Computed values

Q: What does SevenNet-l3i5 (machine-learned potential) give for tetragonal Y2SiS [I41/amd]?
A: The elastic constant C44 is 18.72 GPa and the Poisson's ratio (Hill average) is 0.300.